We ran r²SCAN on r²SCAN+rVV10 geometries on a free-standing (001) film of 6 cation layers cut from anatase (I41/amd) TiO2 (in-plane lattice relaxed, with areas as cut, bare) (remark: not checked against measurements; these methods wrongly put other TiO2 phases below rutile) and found that its E − E_bulk(rutile, P42/mnm) is 236.0 meV per cation and its ΔE_bulk of the parent crystal vs. rutile (P42/mnm) is -42.5 meV per cation.